When V4Mo3 (I4/mmm) is calculated with r2SCAN meta-GGA, the calculated band gap E_g is 0.00 eV.

When V2FePt5 (P-4m2) is calculated with DFT-LDA (remark: doubtful), the calculated band gap E_g is 0.00 eV.